DFT results

C8H18Cl2N2O2Zn (P-1) by r2SCAN+rVV10 -> bulk modulus B 14 GPa
Ba2CaYTe4 (P2/m) by r2SCAN+rVV10 -> C44 37.1 GPa, C55 36.2 GPa, C66 25.1 GPa, C15 -14.5 GPa, C25 15.1 GPa, C35 -0.3 GPa
Hf2CoNi6 (C2/m) by r²SCAN -> total magnetic moment per atom 0.3 Bohr magnetons per atom
K17Fe5O16 (Cm) by r2SCAN+U -> C44 19.8 GPa, C55 24.5 GPa, C66 20.1 GPa, C15 3.9 GPa, C25 -2.2 GPa, C35 -2.6 GPa
C13H18ClNO (P-1) by r2SCAN+rVV10 shifted to the HSE06 gap -> refractive index n at 49° from [100] (λ = 589 nm) 1.66, RI at 589 nm (vibration direction 14° from b) 1.72, refractive index (589 nm, 39° from c) 1.82
NaRu2P2 (I4/mmm), 99Ru Mössbauer spectrum by r²SCAN -> Ru isomer shift relative to Ru metal -0.43 mm/s, nuclear quadrupole coupling constant of ruthenium 0.34 mm/s, ruthenium electric field gradient (Vzz) 4.33 ×10²¹ V/m², quadrupole asymmetry parameter for ruthenium 0.00
C18H12BrNO3 (P1) by r2SCAN + spin-orbit coupling -> valence-band spin splitting 0.00 meV, conduction-electron spin splitting 0.00 meV
ScTi2Zn2 (C2/m) by r²SCAN -> Sc-3d N(EF) per eV per Sc atom 0.54, Ti-3d N(EF) per eV per Ti atom 0.69, Zn-3d N(EF) per eV per Zn atom 0.010